PBE+D4 gives C (space group P43212) (remark: doubtful: it includes the strain energy of another functional's geometry) a ΔE vs. the cubic diamond phase of 913.8 meV per atom.